Simulation summary

InGaZnO4 with an amorphous structure, Ga atom (with a share of the trapped electrons; neighbours O at 1.93, 1.94 and 2.00 Å; nearest metal In at 2.63 Å; 1.86 Å from the defect) at an O vacancy (charge 0; the missing O was bonded to 1 In and 2 Ga; nearest metals Ga at 1.9 Å, In at 2.2 Å, Ga at 3.0 Å, In at 3.0 Å and Zn at 3.5 Å) by r2SCAN (remark: not checked against measurements; a learned potential made the glass; includes a lasting rearrangement of the glass; with the core hole its sign may differ) => initial-state Ga 1s core-level binding energy shift relative to the Ga average in the defect-free film 0.36 eV, initial-state chemical shift of the Ga 1s XPS binding energy from the same atom's defect-free value -0.10 eV